1. Ge(111) with a single hydrogen atom chemisorbed on each first-layer germanium atom, etch step (*Ge)GeH2Cl → *GeCl + GeH2(g) (GeH2 leaving), 1.25 nm² cell: r2SCAN+rVV10 (remark: its k-points omit Γ, so the gap may be too wide) computed pre-reaction bandgap of the thin slab with surface states 1.49 eV, computed HOMO–LUMO gap of the thin slab after the step (including surface states, any gaseous product removed) 1.49 eV
2. Si(100)-(2×1), with one H on each dimer atom, reaction Si-H* + Zr(NEtMe)4 → Si-NEtMe* + ZrH(NEtMe)3 (ligand's swap with surface hydrogen), 1.18 nm² cell: HSE06-D3(BJ)//r2SCAN+rVV10 (remark: crowded by its periodic images; its k-points omit Γ, so the gap may be too wide; the saddle covers only part of the step) computed energy gap of the thin slab including surface states at the reaction's saddle point 1.98 eV
3. hydroxylated α-cristobalite SiO₂(101) (single silanols, 4.9 OH/nm²), reaction La-O-H* + SiCl4 → La-O-SiCl3* + HCl (next cycle's ligand exchange; following O-H* + LaCp3 → O-La(C5H5)2* + CpH and then O-La(C5H5)2* + H2O → O-La(C5H5)(OH)* + CpH and then O-La(C5H5)(OH)* + H2O → O-La(OH)2* + CpH; the grafted La is bonded to two O and two OH of the surface), 1.63 nm² cell: HSE06-D3(BJ)//r2SCAN+rVV10 (remark: the starting surface has a lower form) computed pre-reaction bandgap of the thin slab with surface states included 6.73 eV, slab HOMO energy vs. vacuum before reaction -7.96 eV, energy of the slab's lowest unoccupied state relative to the vacuum level before reaction -1.23 eV, computed HOMO–LUMO gap of the thin slab after reaction (including surface states, any gaseous by-product removed) 6.76 eV, highest occupied orbital energy E_HOMO of the reacted slab (vacuum level at zero, any gaseous product desorbed) -8.34 eV, post-reaction slab LUMO (vs. vacuum, any volatile product removed) -1.58 eV